Calculated properties

HSE06 predicts that interstitial hydrogen close to the interface of SiO2 with the (001) face of silicon (model 2) (1.9 Å on the Si side of interface 2, coordinated by 2 Si at charge +1 and by 1 Si at charge -1) (remark: one site in one model; this method missed its lab check; includes rebonding) has a vertical (Franck–Condon) transition level from charge state +1 to 0, above E_V of Si of 0.95 eV, a structural relaxation energy after vertical charging, q = +1 to q = 0 of 0.34 eV, a vertical (Franck–Condon) transition level from charge state 0 to +1, above E_V of Si of 0.09 eV, a structural relaxation energy after vertical charging, q = 0 to q = +1 of 0.52 eV and a configuration coordinate displacement ΔQ for the +1/0 transition of 3.9 amu^½ Å.